Calculated properties

Task: estimate the DFT-PBEsol result for ordered TiSe₀.₅S₀.₅ [Pmm2] (+3.6% (010) biaxial strain) (remark: doubtful).
Answer: density of states N(E) averaged over approximately EF ± 0.2 eV 0.178 states/eV per atom

Measurements on C (Fd-3m) find a shear modulus of 534 GPa (diamond, natural diamond), a Young's modulus of 1000 GPa (diamond, type IIa), a Poisson's ratio of 0.07 (diamond, indenter) and a Vickers hardness of 10000 kgf/mm² (diamond).
Task: estimate the rev-vdW-DF2 result for C [Fd-3m].
Answer: modulus of rigidity (Hill average) 516.6 GPa, aggregate Young's modulus Y (VRH) 1110 GPa, ΔE relative to R-3m 34.98 meV per atom, Poisson's ratio (Voigt–Reuss–Hill average) 0.074 and HV (empirical estimate) 78.02 GPa